[r2SCAN with HSE06 band edges] delafossite AgRhO2 in R-3m, Ag vacancy, in the growth that favours it most (remark: further charges may be stable): formation energy with Fermi level in mid gap = 0.80 eV
[HSE06] Li2TcI6 in No. 148: calculated layer band gap = 1.98 eV